Computed values

TASK predicts that an O vacancy with Mg in place of Hf beside it near the interface of amorphous HfO2 on amorphous In2O3 (0.0 Å into the amorphous HfO2 from interface 1) (remark: one site in one model; a metastable level in HSE06; involves a charge at which the stack's own anions bond to each other; the same calculation in HSE06 missed its lab check) has a transition level above valence band of amorphous In2O3 (+2/+1) of 0.55 eV.

rev-vdW-DF2//r2SCAN+rVV10 gives the reaction O-Y(C5H5)2* + H2O → O-Y(C5H5)(OH)* + CpH (co-reactant's ligand exchange; following O-H* + YCp3 → O-Y(C5H5)2* + CpH; the grafted Y is bonded to one O and one OH of the surface) on α-cristobalite SiO2(101) with 4.9 single silanols per nm² (1.63 nm² cell) (remark: r2SCAN+rVV10 missed its lab check on barriers; the path ends above the lowest product, and the step's own rise may be far lower) an overall barrier (largest rise from any state to a later one, desorption included) of 1.66 eV.

r2SCAN meta-GGA gives Sc in solid solution in Ni2Al3 (#164) (rich limits from the elemental reference phases or the onset of spontaneous vacancy formation, neglecting secondary compound phases) (remark: this method missed its lab check; this route is in doubt) an equilibrium activation energy of diffusion by Al vacancies, from its most stable site (Ni-rich) of 2.83 eV and an equilibrium activation energy of diffusion by Al vacancies, from its most stable site (Al-rich) of 3.89 eV.

PBEsol ΔSCF on r2SCAN+rVV10 geometries predicts that a surface Al atom (bonded to 3 N, and to Cl of the adsorbate; 1.5 Å below the adsorbate-free surface's top heavy atom) beside reacted BCl3 (split into BCl2F (with F from the slab, with no bond to the surface) and Cl (on Al)) on AlN(10-10), with one F on each top Al and one H on each top N (surface coverage 1.08 nm⁻²) (remark: its lab check passed, but had no case like this; other products may be lower) has a core-level Al 2p3/2 binding-energy shift (relative to the substrate's own line) of 0.29 eV.

r2SCAN meta-GGA predicts that a carbon-for-oxygen substitution paired with a tantalum-for-hafnium substitution (C_{O}–Ta_{Hf}) in HfZrO4 (#7) (polar orthorhombic phase, Hf and Zr in alternate (001) planes, charge +3, on the O site with 2 Hf at 2.04 to 2.13 Å and 1 Zr at 2.17 Å, atom: C with 2 O at 1.49 to 1.51 Å, 1 Ta at 2.04 Å and 1 Hf at 2.29 Å, part of the defect) has a Bader charge of C (ground state) of 0.04 e.

HSE06-D3(BJ)//r2SCAN+rVV10 gives the reaction Co(acac)* + F* + Hacac(g) → Co(acac)2* + HF(g) at a top Co atom (originally bonded to 5 F) on CoF2(110) (1.25 nm² cell) (remark: not checked against measurements; crowded by its periodic images) a reaction energy of the ligand's uptake of 0.58 eV.

PBE0-D3(BJ)/SMD//B3LYP-D4 predicts that OH⁻-induced rupture of the Si–C bond of SiF3-CH2Si(OH)3 (a molecular model of SiC or SiCO) in aqueous media (associative attack at 1 molar etchant, with 3 more water molecules included explicitly) (remark: this method missed its lab check) has a Gibbs energy barrier at 25 °C (largest rise from the reactants or any minimum reached first, even off the path) of 137.3 kJ/mol and a log10 of the Eyring rate per bond in s⁻¹ (25 °C, 1 mol/L of etchant) of -11.3.

r2SCAN+rVV10 predicts that polar orthorhombic (Pca21) Hf0.5Zr0.5O2 with Lu on 6.25% of the cation sites and compensating vacancies on 1.56% of the O sites ((111) film at 0% biaxial strain, one quasi-random Hf15Zr15Lu2O63 cell, uniform polarization reversal with oxygen crossing the cation planes, through Pbcm) (remark: this method missed its lab check; real films switch at far lower fields) has an intrinsic coercive field from the path's steepest slope (forward) of 18.1 MV/cm and an intrinsic coercive field from the path's steepest slope (backward) of 16.5 MV/cm.

RPBE gives the Σ = 5 (310) symmetric tilt boundary about [001] in fcc copper decorated with substitutional silicon (one Si per 0.20 nm² of grain boundary, 0 K tensile test along the boundary normal without Poisson contraction, 40-site bicrystal, smallest width 3.6 Å, boundary separation 12 Å, strain referenced to the pristine bicrystal length, tensile positive) a normal stress (at 0% strain) of 0.3 GPa, a normal stress (at 3% strain) of 4.6 GPa, a normal stress (at 6% strain) of 8.1 GPa, a normal stress (at 9% strain) of 10.8 GPa, a normal stress (at 12% strain) of 12.7 GPa and a normal stress (at 12.75% strain) of 13.1 GPa.

binary-encounter-Bethe (BEB) theory on G0W0 levels//ωB97X-D3(BJ) predicts that gaseous WCp(CO)2(NO) (name: dicarbonyl(cyclopentadienyl)(nitrosyl)tungsten) (remark: not checked against measurements) has an electron-impact ionization rate coefficient (Maxwellian electrons, kT = 2 eV) of 1.3e-15 m³/s, an electron-impact ionization rate coefficient (Maxwellian electrons, kT = 3 eV) of 7.8e-15 m³/s, an electron-impact ionization rate coefficient (Maxwellian electrons, kT = 5 eV) of 4.1e-14 m³/s and an electron-impact ionization rate coefficient (Maxwellian electrons, kT = 10 eV) of 1.9e-13 m³/s.

LAK on r2SCAN geometries predicts that a Ga atom (bonded to 5 O; 2.56 Å from the defect) at an O vacancy (charge 0; the missing O was bonded to 1 In and 3 Ga; nearest metals Ga at 1.4 Å, In at 2.0 Å, Ga at 2.3 Å, Ga at 2.6 Å and Ga at 3.5 Å) in amorphous indium gallium zinc oxide with an atomic ratio of In:Ga:Zn = 1:2:1 (remark: such values missed their lab check; a learned potential made the glass) has a quadrupole coupling C_Q of ⁷¹Ga of 14.5 MHz.

r2SCAN meta-GGA predicts that Si on Al's site next to interstitial O in α-Al2O3 (R-3c) (charge +1, C1 symmetry, local vibrational mode: the highest of 2, an asymmetric O-O-Si stretch) (remark: its lab check passed, but had no case like this) has a harmonic wavenumber of 1145 cm-1, a harmonic wavenumber (³⁰Si in place of ²⁸Si at the defect's Si) of 1142 cm-1, a harmonic wavenumber (¹⁸O in place of ¹⁶O at the defect's O) of 1108 cm-1 and a harmonic wavenumber (¹⁸O in place of ¹⁶O at an O 1.41 Å from the defect's O) of 1125 cm-1.